First-principles data

formula; space group; functional; electric field gradient (EFG) V_zz at platinum nuclei [×10²¹ V/m²]; platinum electric field gradient (EFG) asymmetry parameter
PtCu4Zn3; Pmma; r²SCAN; 5.04; 0.66